Calculated properties

With r2SCAN, we obtain for Au5Sn (space group R32) (remark: without LO-TO splitting) a highest zone-center phonon frequency of 133 cm⁻¹.
Calculations on MnSi2 (manganese disilicide) (space group P4/mmm) with SevenNet-l3i5 (machine-learned potential) yield a volume of 13.0 Å³ per atom.
With HSE06, we obtain for Tl3H2F (space group I4/mmm) (remark: doubtful: it relaxed to a cell whose proportions differ from the given one's by over 8%) a lowest optical phonon at the zone centre (negative if imaginary) of -423.3 cm⁻¹.
Calculations on MgMoO4 (magnesium molybdate) (space group I41/a) with PBEsol yield a mean electron effective mass of 1.46 electron masses.
Calculations on CsRbV2N4 (space group F-43m) with PBEsol yield a volume of 17.6 Å³ per atom.
Calculations on MgRh5 (space group R32) (under biaxial strain of -1.2% in the (0001) plane) with PET-OMat-S (machine-learned potential) yield a lowest optical phonon at the zone centre (negative if imaginary) of 101.4 cm⁻¹.
With r2SCAN, we obtain for Ti8Fe2ZnCd (space group I4/mmm) (-0.75% uniaxial deformation along [001]) a lattice constant a of 4.190 Å, a lattice constant c of 21.29 Å, a density of 5.976 g/cm³, a mean distance to the nearest neighbour of 2.695 Å, a shortest distance from Fe to its first shell of neighbours of 2.554 Å and a longest distance from Fe to its first shell of neighbours of 2.556 Å.
Calculations on Cu2HgSiSeTe3 (space group Cm) (-3.6% [100] uniaxial strain, lateral dimensions fixed) with PBEsol yield an energy relative to the unstrained cell of 10.18 meV/atom and a uniaxial stress, positive in tension of -3.579 GPa.
Calculations on Ge2Sn2SSe3 (space group Pmm2) with PBEsol yield a volume of 23.3 Å³ per atom.
Calculations on Ge2SnS2Te (space group Cm) with HSE06 yield a computed band gap of 0.58 eV.
Calculations on TiSn (space group P63/mmc) with PET-OMAD-S (machine-learned potential) yield a volume of 21.4 Å³ per atom.
Calculations on TaMoAs2 (space group Imm2) (under biaxial strain of +2% in the (100) plane) with HSE06 yield a density of states within about 0.2 eV of the Fermi level of 0.284 states/eV per atom and a mean Fermi velocity of 5.504 10⁵ m/s.
With r2SCAN, we obtain for LaZnAl (space group Imm2) (under biaxial strain of -1% in the (001) plane) a density of states within about 0.2 eV of the Fermi level of 0.470 states/eV per atom, an energy relative to the unstrained cell of 1.847 meV/atom and a mean in-plane stress, positive in tension of -1.215 GPa.
With HSE06, we obtain for Ca2CdZn2Te5 (space group I-4m2) a formation energy of -0.96 eV per atom.
With PBEsol, we obtain for Ti3N (space group Cmmm) a formation energy of -1.07 eV per atom.
With PBEsol, we obtain for B3P2Sb (space group P3m1) (under biaxial strain of +0.75% in the (0001) plane) an energy relative to the unstrained cell of 1.648 meV/atom and a mean in-plane stress, positive in tension of 2.597 GPa.